Computed values

* 8-formula-unit SrTiO₃ perovskite supercell with 4 Bi substituted for Sr and 4 Sc for Ti, one quasi-random cell, stress-free, space group Cc, pseudocubic axes a ≤ b ≤ c: r2SCAN+rVV10 (remark: not checked against measurements) lattice constant a 3.969 Å, lattice constant b 4.007 Å, lattice constant c 4.007 Å, volume per formula unit 63.74 Å³, mean bond angle at the anions that join octahedra 157.7 degrees, largest deviation of a cell angle from 90° 0.4 degrees
* HfZrO4 [Pc], Ga on Hf's site next to Sc on Hf's site, polar orthorhombic phase, Hf and Zr in alternate (001) planes, charge -1, spin 1/2, about C1 symmetry, nucleus: O with 1 Ga at 2.00 Å, 1 Zr at 2.34 Å and 1 Sc at 2.41 Å, with the most spin: r2SCAN on HSE06 geometries (remark: this charge is never the stable one; in a test radical the isotropic part was over 25% off the all-electron value) isotropic ¹⁷O hyperfine coupling a -92.4 MHz, axial ¹⁷O hyperfine coupling b (A∥ = a + 2b) -113 MHz
* gaseous Hf(OMe)4(thf)⁺, doublet, cation of: tetramethoxo(tetrahydrofuran)hafnium: ωB97X-D3(BJ) zero-point energy 7.740 eV
* 2H-AlN, point defect Alᵢ, net spin 0 μB at charge +3 and 1 μB at charge +2, in a metastable form at charge +2: HISS (remark: one charge is never the lowest (negative U); this method missed its lab check) transition level above valence band (+3/+2) 4.33 eV, transition level below conduction band (+3/+2) 2.29 eV